DFT results

LuSi (#63), lutetium interstitial by r²SCAN + transition-state theory with r²SCAN vibrations (remark: this method missed its lab check on diffusion in compounds; its lowest form is Lu on Si's site plus Si interstitial) → log₁₀ of the defect's own diffusivity parallel to c (cm²/s, not multiplied by defect concentration) at 300 °C -14.9
W vacancy in C11b-WSi$_2$(112) (Si termination), surface atoms displaced to the lowest-energy structure found in the as-cut cell by PBEsol + transition-state theory with r²SCAN vibrations (remark: the same calculation in r2SCAN missed its lab check on pure metals' adatoms; its lowest form is Si vacancy plus W vacancy plus Si adatom; a lower path may exist; may depend on the cell's size; this form of the face wouldn't be stable in equilibrium; an unusually large prefactor, for which the harmonic approximation is untested) → base-10 logarithm of the defect diffusion coefficient (cm²/s) across [11$\bar{1}$] at 300 °C -37.6
isolated Ir adatom on an (210)-oriented fcc Ir surface, bulk-terminated surface by r²SCAN + transition-state theory with r²SCAN vibrations (remark: this method missed its lab check; this ideal face wouldn't be stable in equilibrium) → base-10 logarithm of the defect diffusion coefficient (cm²/s) parallel to [001] at 300 °C -13.4
isolated Zr adatom on C49-type ZrSi$_2$(130) with Si termination, unreconstructed surface, lowest-energy termination by RPBE + transition-state theory with r²SCAN vibrations (remark: the same calculation in r2SCAN missed its lab check on pure metals' adatoms; its lowest form is Si vacancy plus Si adatom plus Zr adatom; a lower path may exist; may depend on the cell's size; uses lower magnetic states in which it wasn't relaxed; this ideal face wouldn't be stable in equilibrium) → base-10 logarithm of the defect diffusion coefficient (cm²/s) across [001] at 300 °C -21.7, log10 of the surface-layer thickness–diffusivity product for mass transport (δD, cm^3 s^-1), 100 °C, across [001], at exact stoichiometry -62.1, log10 of the surface-layer thickness–diffusivity product for mass transport (δD, cm^3 s^-1), 300 °C, across [001], at exact stoichiometry -43.1, log10 of the surface-layer thickness–diffusivity product for mass transport (δD, cm^3 s^-1), 400 °C, across [001], at exact stoichiometry -37.8
IrSi (#62), iridium vacancy by PBEsol + transition-state theory with r²SCAN vibrations (remark: the same calculation in r2SCAN missed its lab check on diffusion in compounds; the perfect crystal would probably distort at 0 K; a lower path may exist; the crystal distorts easily, so it may depend on the cell; an unusually small prefactor, for which the harmonic approximation is untested) → log₁₀ of the defect's own diffusivity parallel to b (cm²/s, not multiplied by defect concentration) at 300 °C -29.4